Computed values

| Compound | Symmetry | System | Method | Remark | Calculated E<sub>gap</sub> [eV] |
|---|---|---|---|---|---|
| Mn<sub>2</sub>FePtNi<sub>2</sub> | P4mm | (110) surface, 5.8 Å film | DFT-HSE06 | - | 0.0 |
| K2AuI3Br2 | P-1 | - | DFT-HSE06 | - | 0.7 |
| Pd<sub>8</sub>SbTe<sub>2</sub> | - | thin film exposing the (100) face, about 7 Å thick (on the ordered crystal's own axes), with Se for the outermost Te | DFT-HSE06 | - | 0.0 |
| Mg<sub>3</sub>Al | Fmmm | - | DFT-PBEsol | doubtful: it relaxed to a cell whose proportions differ from the given one's by over 8% | 0.0 |
| PdAg<sub>4</sub>Sn | C2/m | (010) surface, 4.3 Å film | HSE12s | - | 0.0 |
| NbMn4P2 | P42/mnm | (100) surface, 6.7 Å film | DFT-PBEsol | doubtful | 0.0 |
| PdGaO2 | R-3m | - | DFT-PBEsol | - | 0.0 |
| MoSn<sub>4</sub>S<sub>10</sub> | C2/m | 2D slab, 1 layer | DFT-HSE06 | doubtful | 0.5 |
| Sr<sub>2</sub>PdGe<sub>2</sub> | C2/m | - | DFT-HSE06 | - | 0.0 |
| SrMnSi | P4/nmm | - | PBEsol+SOC | - | 0.0 |
| ruthenium monoboride (RuB) | P-6m2 | (11-20) surface, 9.9 Å film | WC | - | 0.0 |
| ZrVGe | I4/mmm | - | DFT-HSE06 | - | 0.0 |
| TaNb2C2 | R-3m | (11-20) surface, 6.3 Å film | DFT-r2SCAN | - | 0.0 |
| Ti5Ru4Rh | P4/mmm | (110) surface, 6.5 Å film | DFT-HSE06 | - | 0.0 |
| HfTa<sub>4</sub>Nb<sub>5</sub> | P4/mmm | - | HISS | - | 0.0 |
| AlP<sub>3</sub> | R-3m | (11-20) surface, 10.6 Å film | DFT-HSE06 | - | 0.5 |
| IrRh<sub>2</sub>CoAl<sub>4</sub> | R-3m | (11-20) surface, 10.4 Å film | DFT-HSE06 | - | 0.0 |
| RuNi<sub>4</sub>Al<sub>5</sub> | P4/mmm | (110) surface, 8.3 Å film | DFT-r2SCAN | - | 0.0 |
| Ta<sub>2</sub>WMo<sub>6</sub> | - | thin film exposing the (100) face, about 12 Å thick (on the ordered crystal's own axes), with Co for the outermost Mo | DFT-HSE06 | - | 0.0 |
| Ca<sub>2</sub>PtO<sub>4</sub> | Pbam | - | SCAN+rVV10 | - | 1.5 |
| Fe<sub>2</sub>CoNi<sub>2</sub> | R-3m | (10-11) surface, 6.4 Å film | DFT-PBEsol | - | 0.0 |
| tricesium hexafluoroscandate (Cs<sub>3</sub>ScF<sub>6</sub>) | Fm-3m | - | DFT-HSE06 | - | 8.2 |
| Cs2VCl4Br2 | I4/mmm | - | DFT (LDA) | - | 0.0 |
| Sc<sub>5</sub>NO<sub>5</sub> | C2/m | (100) surface, 4.7 Å film | DFT-HSE06 | - | 0.0 |